Simulation summary

formula & symmetry & case & theory & remark & result \\
\hline
dissociation of adsorbed HCOOH into adsorbed HCOO and H on CO-precovered Ru(0001) (5.9 CO per nm²) & - & periodic surface cell of 1.02 square nanometres & RPBE//rev-vdW-DF2 & not checked against measurements & energy change of the surface reaction, each species adsorbed on its own -0.95 eV \\
gas-phase dissociation MgCp(tBu) → MgCp + tBu & - & - & PBE0-D3(BJ)//ωB97X-D3(BJ) & not checked against measurements & dissociation energy at 0 K 1.89 eV \\
MoP & No. 187 & Be dopant on a P site, rich limits from the elemental reference phases or the onset of spontaneous vacancy formation, neglecting secondary compound phases & RPBE on r²SCAN geometries & not checked against measurements & dissolution energy of Be from bulk Be (Mo-rich) 0.13 eV; dissolution energy of Be from bulk Be (P-rich) 1.38 eV \\
rutile TiO2 & P42/mnm & F on O's site next to F on O's site, charge 0, spin 1, about C2 symmetry, nucleus: O with 3 Ti at 1.87 to 2.02 Å, 2.02 Å from the atom with the most spin, mean of 2 alike & DD-PBE0 on HSE06 geometries & - & ¹⁷O A$_{iso}$ 2.71 MHz; uniaxial hyperfine constant b of the oxygen-17 nucleus (A∥ = a + 2b) -1.17 MHz; N↑ − N↓ in the atom's Voronoi cell 0.012 electrons \\
one fluorine atom introduced into the amorphous Hf$_{41}$Si$_{11}$N$_{48}$ structure & - & in one cell, at the highest saddle of the easiest endless path, with nearby atoms Si 1.79, Hf 2.09, N 2.66 Å away & r2SCAN & a learned potential made the glass; no mode is imaginary here, as the unstable one also moves the host & lowest of the three F vibrational frequencies with host atoms fixed 80 cm⁻¹; partial-Hessian vibrational frequency (only the F atom displaced, middle of three modes) 219 cm⁻¹; frequency of the highest of three localized F vibrations with the host held fixed 430 cm⁻¹ \\
regular Si-O bond near the interface of SiO$_2$-covered polar Al$_{0.25}$Ga$_{0.75}$N faces & - & 1.4 Å into the amorphous SiO2 from interface 2, the N face, (000-1), of Al0.25Ga0.75N against SiO2, total charge 0, reaction: Si-O + H2 → Si-H + H-O & RPBE & one path at one site in one model; the bonds that change differ from those named; the products have a lower arrangement; not checked against measurements & ΔE$_{FS}$ vs. neutral site + H$_2$(g) 1.94 eV \\
α-cristobalite SiO$_2$(101) with a single-silanol density of 4.9 nm⁻² & - & band of the rock of CH3 bonded to In (the higher in wavenumber of 2 such; 2 modes per cell) at the reacting site after the step Hf-O-H* + InMe3 → Hf-O-InMe2* + CH4 (earlier: HfCl4 binds at O-H and loses Cl as HCl, then H2O replaces the grafted group's Cl with OH, releasing HCl (three times)), slab model with a cell area of 1.6 nm² & PBEsol & not checked against measurements; noisy force constants; the product may have lower forms & IR intensity per cell from the dynamic dipole normal to the surface 39 km/mol \\
a-Al$_2$O$_3$/a-InGa$_3$Zn$_2$O$_8$ stack & - & O atom (bonded to 2 Al at 1.74 to 1.82 Å and 1 Ga at 1.83 Å; 4.8 Å from the defect's centre; 0.2 Å into the amorphous Al2O3 from the interface) at an O vacancy (charge 0; 0.2 Å into the amorphous InGa3Zn2O8 from the interface) in a stack & r²SCAN ΔSCF on HSE06 geometries & atoms' shifts narrowly missed their lab check; one small model of the interface & O 1s chemical shift from the average binding energy in the bulk-like region of the amorphous Al$_2$O$_3$ in the absence of the defect -0.01 eV \\